When LiAg5Br2Cl4 (space group Amm2) is calculated with r2SCAN+rVV10, the m_h* (∥ a) is 0.67 m0, the hole mass parallel to the c-axis is 1.3 m0 and the hole mass along the b-axis is 45 m0.
We ran DFT-r2SCAN on Li5AlSi2O8 (space group C2) and found that its hole effective mass m_h* at 19° to the [10−1] axis is 3.9 m0 and its hole mass along the b-axis is 4.1 m0.